First-principles data

## OH-covered SiO₂ (101) surface (α-cristobalite model) with 4.9 (Si-O)3Si-OH groups per nm², etch step (*O)3Si(OH) + HF(g) + MeOH(g) → (*O)3SiF + CH3OH(g) + H2O(g) (HF replacing OH, with MeOH as the proton's relay), 1.63 nm² surface cell
r2SCAN+rVV10 results
ΔZPE of activation from the adsorbed state: 0.00 eV
ZPVE correction to the saddle-point energy relative to isolated reactants: 0.15 eV
ΔZPE for co-adsorbing both reactant molecules prior to reaction: 0.15 eV
change in zero-point energy from the separated reactants to the separated products: 0.01 eV